According to r²SCAN+U+rVV10 shifted to the HSE06 gap, MnHCl4 (C2/c) has a calculated E_onset − Eg of 0.12 eV, an optical absorption edge at 10 μm⁻¹ (direct transitions only) of 2.60 eV, an absorption coefficient at 589 nm from direct transitions of 3.0 per μm and a limiting efficiency of a 0.5-micrometre-thick solar cell based on the direct absorption spectrum of 21.4 %.
According to r²SCAN shifted to the HSE06 gap, Ba2VN3 (Cmce) has a calculated E_onset − Eg of 0.22 eV, an optical absorption edge at 10 μm⁻¹ (direct transitions only) of 2.90 eV, an absorption coefficient at 589 nm from direct transitions of 0.00 per μm and a limiting efficiency of a 0.5-micrometre-thick solar cell based on the direct absorption spectrum of 9.3 %.
At the r²SCAN+rVV10 shifted to the HSE06 gap level, K2LiCuCl6 (P21/c) shows a calculated E_onset − Eg of 0.09 eV, an optical absorption edge at 10 μm⁻¹ (direct transitions only) of 1.90 eV, an absorption coefficient at 589 nm from direct transitions of 58 per μm and a limiting efficiency of a 0.5-micrometre-thick solar cell based on the direct absorption spectrum of 28.7 %.
According to r²SCAN shifted to the HSE06 gap, SrTmCuSe3 (Cmcm) (remark: 4f levels left out) has a calculated E_onset − Eg of 0.76 eV, an optical absorption edge at 10 μm⁻¹ (direct transitions only) of 3.68 eV, an absorption coefficient at 589 nm from direct transitions of 0.00 per μm and a limiting efficiency of a 0.5-micrometre-thick solar cell based on the direct absorption spectrum of 8.6 %.
At the r²SCAN+rVV10 shifted to the HSE06 gap level, lanthanum(III) sulfide (La2S3) (Pnma) shows a calculated E_onset − Eg of 0.76 eV, an optical absorption edge at 10 μm⁻¹ (direct transitions only) of 3.18 eV, an absorption coefficient at 589 nm from direct transitions of 0.085 per μm and a limiting efficiency of a 0.5-micrometre-thick solar cell based on the direct absorption spectrum of 11.4 %.
At the r²SCAN+rVV10 shifted to the HSE06 gap level, barium disulfide (BaS2) (I4/mcm) shows a calculated E_onset − Eg of 0.54 eV, an optical absorption edge at 10 μm⁻¹ (direct transitions only) of 3.52 eV, an absorption coefficient at 589 nm from direct transitions of 0.00 per μm and a limiting efficiency of a 0.5-micrometre-thick solar cell based on the direct absorption spectrum of 4.3 %.
At the r²SCAN shifted to the HSE06 gap level, ErCmS3 (Cmcm) (remark: 4f levels left out) shows a calculated E_onset − Eg of 1.00 eV, an optical absorption edge at 10 μm⁻¹ (direct transitions only) of 3.15 eV, an absorption coefficient at 589 nm from direct transitions of 0.032 per μm and a limiting efficiency of a 0.5-micrometre-thick solar cell based on the direct absorption spectrum of 7.4 %.
According to r²SCAN+rVV10 shifted to the HSE06 gap, RbTlMnSe2 (C2/m) has a calculated E_onset − Eg of 0.39 eV, an optical absorption edge at 10 μm⁻¹ (direct transitions only) of 3.38 eV, an absorption coefficient at 589 nm from direct transitions of 0.00 per μm and a limiting efficiency of a 0.5-micrometre-thick solar cell based on the direct absorption spectrum of 9.0 %.
At the r²SCAN shifted to the HSE06 gap level, Cu5O4(AsO4)2 (P-1) shows a calculated E_onset − Eg of 0.16 eV, an optical absorption edge at 10 μm⁻¹ (direct transitions only) of 2.11 eV, an absorption coefficient at 589 nm from direct transitions of 9.5 per μm and a limiting efficiency of a 0.5-micrometre-thick solar cell based on the direct absorption spectrum of 23.1 %.
According to r²SCAN+rVV10 shifted to the HSE06 gap, Tl2UPu2S6 (C2/m) has a calculated E_onset − Eg of 0.00 eV, an optical absorption edge at 10 μm⁻¹ (direct transitions only) of 2.13 eV and a limiting efficiency of a 0.5-micrometre-thick solar cell based on the direct absorption spectrum of 21.3 %.
According to r²SCAN+U+rVV10 shifted to the HSE06 gap, CsKMoBr6 (P312) has a calculated E_onset − Eg of 0.10 eV, an optical absorption edge at 10 μm⁻¹ (direct transitions only) of 2.14 eV and a limiting efficiency of a 0.5-micrometre-thick solar cell based on the direct absorption spectrum of 23.7 %.
At the r²SCAN+rVV10 shifted to the HSE06 gap level, Pb2IrBr8 (P-1) shows a calculated E_onset − Eg of 0.06 eV, an optical absorption edge at 10 μm⁻¹ (direct transitions only) of 0.74 eV and a limiting efficiency of a 0.5-micrometre-thick solar cell based on the direct absorption spectrum of 21.3 %.
At the r²SCAN+rVV10 shifted to the HSE06 gap level, C12H12N2O3 (P-1) shows a calculated E_onset − Eg of 0.06 eV, an optical absorption edge at 10 μm⁻¹ (direct transitions only) of 3.94 eV, an absorption coefficient at 589 nm from direct transitions of 0.00 per μm and a limiting efficiency of a 0.5-micrometre-thick solar cell based on the direct absorption spectrum of 6.2 %.
At the r²SCAN+U shifted to the HSE06 gap level, Li2CeMoO4 (I-4m2) shows a calculated E_onset − Eg of 0.31 eV, an optical absorption edge at 10 μm⁻¹ (direct transitions only) of 5.16 eV, an absorption coefficient at 589 nm from direct transitions of 0.00 per μm and a limiting efficiency of a 0.5-micrometre-thick solar cell based on the direct absorption spectrum of 6.8 %.
At the r²SCAN shifted to the HSE06 gap + spin-orbit coupling level, Li7AuN2 (Cmmm) shows a calculated E_onset − Eg of 0.00 eV, an optical absorption edge at 10 μm⁻¹ (direct transitions only) of 1.27 eV, an absorption coefficient at 589 nm from direct transitions of 31 per μm and a limiting efficiency of a 0.5-micrometre-thick solar cell based on the direct absorption spectrum of 2.3 %.
At the r²SCAN shifted to the HSE06 gap level, SrPH (R3m) shows a calculated E_onset − Eg of 0.99 eV, an optical absorption edge at 10 μm⁻¹ (direct transitions only) of 2.73 eV, an absorption coefficient at 589 nm from direct transitions of 0.00 per μm and a limiting efficiency of a 0.5-micrometre-thick solar cell based on the direct absorption spectrum of 6.3 %.